Calculated properties

Within DFT-PBEsol, lanthanum scandium aluminum oxide (La2ScAlO6) (C2/m) is found to have an electron effective mass m* of 0.95 m₀. Within rev-vdW-DF2, potassium lithium hafnium telluride (K2Li2HfTe4) (C2/m) (remark: doubtful) is found to have an electron effective mass m* of 0.32 m₀. Within DFT (LDA), C2CdN2Se2 (P2_1/c) is found to have an electron effective mass m* of 0.95 m₀. Within DFT (LDA), Mg2AgGaTe3Se (Cm) is found to have an electron effective mass m* of 0.11 m₀.